Computed values

Crystal  Space group  Functional  Remark  Mixing enthalpy with respect to R$\bar{3}$ Ag$_{2}$MgC$_{2}$O$_{6}$ and R$\bar{3}$ Li$_{2}$MgC$_{2}$O$_{6}$ [meV/atom]
LiAg3Mg2C4O12  P1  r²SCAN+rVV10  doubtful: it includes the strain energy of another functional's geometry  16.38